crystal	symmetry	theory	remark	formation energy [eV per atom]
Ag4Br3I	I-42m	DFT (r2SCAN)	-	-0.49
TiPtSi	P-62m	hybrid DFT (HSE06)	doubtful: it includes the strain energy of another functional's geometry	-1.09